{"compound": "IrAu2Zn5", "space_group": "Fmmm", "method": "r²SCAN", "density of states within about 0.4 eV of the Fermi energy [states/eV per atom]": 0.259}
{"compound": "MnFe₂ZnN", "space_group": "P4/mmm, No. 123", "method": "r²SCAN+rVV10", "density of states within about 0.4 eV of the Fermi energy [states/eV per atom]": 0.511, "spin polarisation of the electronic states near the Fermi level [%]": -63.64, "highest spin moment of any atom [Bohr magnetons]": 3.201}
{"compound": "NbNi2", "space_group": "Fd-3m", "method": "r²SCAN", "density of states within about 0.4 eV of the Fermi energy [states/eV per atom]": 1.386}
{"compound": "BaPd2P", "space_group": "I41/amd", "system": "Ag substituting for Pd, 1 in 16", "method": "r²SCAN", "density of states within about 0.4 eV of the Fermi energy [states/eV per atom]": 0.307}
{"compound": "La2Pd5Zn2", "space_group": "P4/mmm", "system": "Sr substituting for La (16-fold site), 1 in 8", "method": "r²SCAN", "density of states within about 0.4 eV of the Fermi energy [states/eV per atom]": 0.393}
{"compound": "MoAs2", "space_group": "C2/m", "system": "Ca substituting for Mo, 16.7% Ca", "method": "MS0", "density of states within about 0.4 eV of the Fermi energy [states/eV per atom]": 0.334}
{"compound": "Cu₁₄AlSn", "space_group": "Amm2, No. 38", "system": "neutral Bᵢ, 48-atom host supercell", "method": "WC", "density of states within about 0.4 eV of the Fermi energy [states/eV per atom]": 0.287}
{"compound": "Hf₆FeSe₂", "space_group": "P31m, No. 157", "system": "neutral V_Se, 27-atom host supercell", "method": "r²SCAN", "density of states within about 0.4 eV of the Fermi energy [states/eV per atom]": 0.740}
{"compound": "CuMnFe₄O₈", "space_group": "F-43m, No. 216", "system": "neutral Cu_Fe, 28-atom host supercell", "method": "N12", "density of states within about 0.4 eV of the Fermi energy [states/eV per atom]": 0.878, "spin polarisation of the electronic states near the Fermi level [%]": -51.83, "total spin magnetic moment of the cell [Bohr magnetons]": 17.39, "highest spin moment of any atom [Bohr magnetons]": 3.933}
{"compound": "Ir₂Rh₉Pt", "space_group": "P4/mmm, No. 123", "system": "neutral V_Rh (site 4 of 4), 48-atom host supercell", "method": "GGA-PBEsol", "density of states within about 0.4 eV of the Fermi energy [states/eV per atom]": 1.282}
{"compound": "VWCr₂", "space_group": "Fm-3m, No. 225", "method": "r²SCAN", "density of states within about 0.4 eV of the Fermi energy [states/eV per atom]": 0.583}
{"compound": "Y₅HfN₆", "space_group": "C2/m, No. 12", "method": "r²SCAN", "density of states within about 0.4 eV of the Fermi energy [states/eV per atom]": 0.122}
{"compound": "NiAs-type NiPo", "system": "Zn_Ni, 1 of 16 replaced", "method": "r²SCAN", "density of states within about 0.4 eV of the Fermi energy [states/eV per atom]": 0.606}
{"compound": "HfTiSSe3", "space_group": "P3m1", "method": "r²SCAN+D3(BJ)", "density of states within about 0.4 eV of the Fermi energy [states/eV per atom]": 0.248}
{"compound": "VW₄Si₁₀", "space_group": "Fmmm, No. 69", "system": "neutral v_W (site 2 of 2), 45-atom host supercell", "method": "r²SCAN", "density of states within about 0.4 eV of the Fermi energy [states/eV per atom]": 0.243}
{"compound": "Pt₅CdP", "space_group": "P4/mmm, No. 123", "method": "WC", "density of states within about 0.4 eV of the Fermi energy [states/eV per atom]": 0.450}